DFT results

With r²SCAN+rVV10, we obtain for ordered Mg0.2Cd0.8S (I-4) a formation energy from the elements of -0.96 eV/atom.

Calculations on the (010) face of Sc2GaAs (Cmcm) with the study of adsorption in HSE06+D4 (starting from r²SCAN's structures) yield an O* adsorption energy ΔE_ads (hybrid DFT, HSE06+D4) of 0.01 eV.

With DFT-r2SCAN, we obtain for the (11-2) surface of Zn2P2S6 (C2/m) an E_surf of 0.13 J/m2.

With DFT-r2SCAN, we obtain for the (103) surface of MgFe2O4 (Imma) (remark: may be polar) an E_surf of 1.65 J/m2.

With r²SCAN+rVV10, we obtain for the (001) face of ordered W0.5Mo0.5O3 (P2_1/m) a semilocal ionization energy of 8.52 eV and a semilocal EA of 6.80 eV.

With DD-r²SCANH with spin-orbit coupling, we obtain for SnGe2O6 (P4_2/mnm) an excess of the smallest direct bandgap over the fundamental bandgap at the DD-r2SCANH level of 0.00 eV.

With DFT-r2SCAN, we obtain for the (132) surface of Ga2Ge2O7 (C2/m) an E_surf of 0.85 J/m2.

Calculations on the (100) face of Hf2ZrO6 (Pca2_1) (against: InP) with HSE06, as a correction to r²SCAN yield a HSE06 ionization potential of 8.72 eV and an electron affinity χ calculated with HSE06 of 2.95 eV.

Calculations on Ag in an interstitial position (Ag(i)) in Hg2ScIn3Sn2S12 (Imm2) with r²SCAN+rVV10 (remark: may include the filling of a band) yield an E_bind (single Ag interstitial) of 0.10 eV.

With r²SCAN+rVV10, we obtain for the (110) face of Na3NbSe4 (Fdd2) (remark: perhaps lowered by a distortion) an E_surf of 0.33 J/m2.

Calculations on Be15NiSe16 (C2/m) with r²SCANh yield a calculated VBM–CBM gap of 1.03 eV.

With DFT-r2SCAN, we obtain for a neutral O vacancy defect (VO) in BiIrO4 (P2_1/c) a total magnetic moment difference (cell with one vacancy minus perfect cell) of 1.18 Bohr magnetons.